Simulation summary

elementary step CHCC* → CCC* + H* at the Co/Si-terminated (110) surface of CoSi2 / optB88-vdW//rev-vdW-DF2 (remark: not checked against measurements) / ΔE of reaction with adsorbates at infinite separation: 0.88 eV
single Zr_Si defect 0.5 Å beneath the Si-terminated t-WSi2(112) surface, Zr moves off-site on relaxation / BEEF-vdW on rescaled rev-vdW-DF2 geometries (remark: the same calculation in rev-vdW-DF2 missed its lab check on pure metals) / ΔE_sub (Zr from Zr(s), Si to Si(s)): -0.28 eV / solute segregation energy (zero at the corresponding site 4.4 Å deep, negative where this site is more stable): -1.74 eV
aqueous [Rh(NH3)5(H2O)]³⁺, octahedral, singlet / ωB97M-V/SMD//B3LYP-D4 with 12 explicit outer waters / total outer-water charge (IAO): 0.50 e
SiF(OH)3 + H2O → Si(OH)4 + HF (gas-phase protonolysis) / ωB97X-D3(BJ) / reacting Si-F bond length in reactant 1: 1.59 Å / Mayer bond index for the Si-F bond that reacts in the first reactant: 1.14 / Hirshfeld charge of Si in the first reactant: 0.59 e / length of the reacting H–O bond in the second reactant: 0.96 Å / H–O Mayer bond order in the second reactant (reacting bond): 1.00
gas-phase dissociative ionization e⁻ + AlMe2(NC4H8) → AlMe(NC4H8)⁺ + CH3 + 2 e⁻, ligand: pyrrolidino / CCSD(T)//ωB97X-D3(BJ) (remark: not checked against measurements) / reaction threshold energy from thermochemistry at 0 K: 9.73 eV
4H-SiC (P63mc), B on Si's site, on the 2b site with 4 C neighbours at a mean 1.89 Å / hybrid DFT (HSE06) (remark: the host's gap may be too narrow; not checked against measurements) / E(0/−) - E_VBM: 0.26 eV; vs observed: SiC (4H, P63mc): defect level above the valence band = 0.647 eV (for B, acceptor, cubic site, photoluminescence)
amorphous In-Ga oxide (In:Ga = 1:5), Ga atom (bonded to 4 O; 3.49 Å from the defect) at an O vacancy holding one H (charge +1; as H on metal; the missing O was bonded to 3 Ga; nearest metals Ga at 2.0 Å, Ga at 2.1 Å, Ga at 2.2 Å, In at 3.5 Å and In at 3.7 Å) / LAK on r2SCAN geometries (remark: such values missed their lab check; a learned potential made the glass) / ⁷¹Ga QCC (C_Q): 21.9 MHz
amorphous In-Zn oxide (In:Zn = 1:1), O atom (bonded to 3 In; 3.02 Å from the defect) at an O vacancy holding one H (charge +1; as H on metal; the missing O was bonded to 1 In and 2 Zn; nearest metals Zn at 1.8 Å, Zn at 1.9 Å, In at 2.4 Å, In at 3.4 Å and Zn at 3.5 Å) / HSE06 on r2SCAN geometries (remark: such values missed their lab check; a learned potential made the glass) / NQCC C_Q for ¹⁷O: 6.07 MHz
ruthenium monosilicide (Pm-3m, cubic), under [100] uniaxial compressive stress / DFT (r2SCAN) / lateral strain in the [010] direction at 0.8% axial compression: 0.2 % / lateral strain in the [010] direction at 2% axial compression: 0.4 % / lateral strain in the [010] direction at 4% axial compression: 0.9 % / lateral strain in the [010] direction at 6% axial compression: 1.4 % / lateral strain in the [010] direction at 8% axial compression: 1.9 % / lateral strain in the [010] direction at 10% axial compression: 2.5 %
monoclinic HfO2(001) after fluorination, with 7.6 F atoms/nm² in bridge sites, surface O atom (bonded to 2 Hf, and to Zn of the adsorbate; 0.3 Å below the adsorbate-free surface's top heavy atom) beside intact adsorbed ZnEt2, adsorbate coverage of 0.95 per nm² / HSE06 ΔSCF on r2SCAN+rVV10 geometries (remark: its lab check passed, but had no case like this; one of several forms of this termination; the surface is metastable, as it has a lower form) / O 1s core-level binding energy (CLBE, from the surface's pre-adsorption vacuum level, aligned to one measured peak): 535.92 eV / O 1s CLS relative to the substrate component: -0.56 eV
anatase TiO2 (I41/amd) with Si at 1.56% of the Ti positions and a dopant density of 4.6 × 10²⁰ /cm³, periodic dopants in charge state q = 0, undoped lattice parameters from r2SCAN, w/o SOC / TASK on r2SCAN geometries (remark: not checked against measurements) / doped-to-undoped conduction band velocity ratio at the filling level for one electron per dopant, corrected for supercell band folding: 0.98 / unfolded conduction band (CB) weight at the Fermi level for an electron density equal to the dopant density: 97 % / Si character of the conduction band at the Fermi level corresponding to one electron per dopant: 0.0 % / contribution of the replaced host atom to the conduction band before doping, at the Fermi level for one electron per dopant: 1.5 %
aqueous SiH2(OH)-Ge(SiH3)3 + F⁻ reaction (Si–Ge cleavage, SiGe cluster model), associative pathway, 3 additional explicit waters, etchant concentration 1 mol/L / ωB97M-V/C-PCM//B3LYP-D4 (remark: this method missed its lab check; ωB97M-V's barriers for Ge and SiGe are far above those from measured etch rates) / maximum Gibbs energy rise from the reactants or any minimum to a later transition state at 25 °C: 33.4 kJ mol⁻¹ / per-bond log10 TST rate (rate in s⁻¹) for 1 M etchant at T = 25 °C: 6.9
β-Si3N4(0001) surface with 6.0 NH2/nm² and 6.0 NH/nm², reaction N-H* + Ge(OMe)4 → N-Ge(OMe)3* + MeOH (first ligand exchange), 1.50 nm² surface cell / r2SCAN+rVV10 / E_HOMO − E_vac of the slab after the reaction step with any gaseous product removed: -4.28 eV / slab LUMO energy relative to vacuum after the reaction step (any gaseous product removed): -0.58 eV / outward dipole moment change Δμ per cell after the reaction step, relative to the surface before it, excluding any gas-phase product: -0.03 e Å
Hf(OH)2I2 + H2O → Hf(OH)3I + HI (gas-phase protonolysis) / ωB97M-V//ωB97X-D3(BJ) (remark: this method missed its lab check on activation energies) / enthalpy barrier at 298 K with respect to the free reactants on the singlet potential energy surface: 19.1 kJ mol⁻¹
one V atom on a substrate-free 1T-TiS2 single layer with an isolated S vacancy in the upper atomic plane of S, relaxed adsorption geometry, approach from above / r2SCAN+rVV10 (remark: this method missed its lab check) / out-of-plane position relative to the sheet center plane: 2.05 Å
trimolybdenum silicide (Pm-3n, cubic), Zn_Mo, Δμi ≤ 0 and vacancy E_f ≥ 0 as the only bounds on the rich limits, no limits from other compounds / RPBE on r2SCAN geometries (remark: not checked against measurements) / solution energy of Zn under Mo-rich conditions, relative to bulk Zn: 1.87 eV / solution energy of Zn under Si-rich conditions, relative to bulk Zn: 1.46 eV